Calculated properties

Ga2IBr (space group Amm2)
functional: r²SCAN+D4
electron band mass: 0.30 m0

RhSbSe (space group P213), carriers: electrons
functional: HSE06 with spin-orbit coupling where it matters
electron band mass: 1.62 m0

Na₂HfWO₆ (space group R3̄)
functional: r²SCAN
electron band mass: 0.59 m0

GaAlO₃ (space group R32)
functional: r²SCAN
electron band mass: 0.35 m0